Computed values

r2SCAN+rVV10 predicts that BN (space group P63/mmc) (layered hexagonal structure, in shear on (0001) along [2-1-10], other stresses relaxed) (remark: this method missed its lab check) has an ideal shear strength (ISS) taken as the first peak in true stress of 0.41 GPa and a theoretical strength as a fraction of the shear modulus (τth/μ) of 0.066.
RPBE gives ordered Si-for-Ge substitution (1 per 16 Ge sites) in germanium (Ge) (space group Fd-3m, no. 227) (Ge15Si (F-43m), uncharged cell, pure shear stress on (111) along [11-2], other stresses zero) (remark: not checked against measurements; earlier instabilities weren't tested) an ideal shear strength (ISS) taken as the first peak in true stress of 5.06 GPa, an engineering shear strain at peak shear stress of 24.5 % and a solute-induced relative change in the ideal shear strength (ISS) of the host of 2.5 %.
DFT (r2SCAN) predicts that ruthenium metal (Ru) (space group P63/mmc, no. 194) ((10-11)[-12-10] shear loading, all other σij = 0) (remark: this method missed its lab check; in r2SCAN an instability sets in before the peak) has an ideal shear strength (ISS) taken as the first peak in true stress of 26.2 GPa and a theoretical strength as a fraction of the shear modulus (τth/μ) of 0.130.
HSE06 on r2SCAN geometries predicts that carborundum (SiC) (space group F-43m, no. 216) ((001)[100] shear loading, all other σij = 0) (remark: the same calculation in r2SCAN missed its lab check) has an ideal shear strength τ_max (estimated at the strain where the r2SCAN stress peaks) of 66.7 GPa.
DFT-PBEsol predicts that yttrium(III) oxide (Y2O3) (space group Ia-3, no. 206) (bixbyite-type, (011)[100] shear, remaining stresses relaxed) (remark: the same calculation in r2SCAN missed its lab check; earlier instabilities weren't tested) has an ideal shear strength (ISS) taken as the first peak in true stress of 13.8 GPa.
RPBE predicts that tungsten monocarbide (WC) (space group P-6m2, no. 187) (WC-type phase, under pure shear stress on (10-11) along [-12-10]) (remark: the same calculation in r2SCAN missed its lab check) has an ideal shear strength (ISS) taken as the first peak in true stress of 34.5 GPa.
DFT (r2SCAN) predicts that Ni2Al3 (space group P-3m1) (D513 structure, in shear on (11-20) along [0001], other stresses relaxed) (remark: this method missed its lab check; the indices depend on the axes' setting, which may be turned 180° about c from the usual one) has an ideal shear strength (ISS) taken as the first peak in true stress of 14.4 GPa and a theoretical strength as a fraction of the shear modulus (τth/μ) of 0.139.
DFT (r2SCAN) gives scandium trialuminide (Al3Sc) (space group Pm-3m, no. 221) (L12 structure, shear along [11-2] on (111) at a constant negative pressure of −2 GPa, other stresses relaxed, stress and strain taken relative to the hydrostatic state) (remark: not checked against measurements) an ideal shear strength (ISS) taken as the first peak in true stress of 6.76 GPa and an engineering shear strain at peak shear stress of 21 %.
DFT (r2SCAN) predicts that Ni2Si (space group Pnma) (Co2Si-type structure, axes b < a < c, in shear on (010) along [001], other stresses relaxed) (remark: this method missed its lab check) has an ideal shear strength (ISS) taken as the first peak in true stress of 6.39 GPa and a theoretical strength as a fraction of the shear modulus (τth/μ) of 0.096.
DFT (r2SCAN) gives pentamolybdenum trisilicide (Mo5Si3) (space group I4/mcm, no. 140) (W5Si3-type phase, under pure shear stress on (010) along [001]) (remark: this method missed its lab check) an ideal shear strength (ISS) taken as the first peak in true stress of 17.3 GPa and a theoretical strength as a fraction of the shear modulus (τth/μ) of 0.151.
DFT-PBEsol predicts that indium(III) antimonide (InSb) (space group F-43m, no. 216) ((111)[1-10] shear loading, all other σij = 0) (remark: the same calculation in r2SCAN missed its lab check) has an ideal shear strength (ISS) taken as the first peak in true stress of 2.67 GPa.
DFT (r2SCAN) predicts that nickel trialuminide (NiAl3) (space group Pnma, no. 62) (Fe3C type, c < a < b setting, sheared along [001] on (110) with all other stresses zero) (remark: this method missed its lab check; the crystal gives way abruptly) has an ideal shear strength (ISS) taken as the first peak in true stress of 8.27 GPa.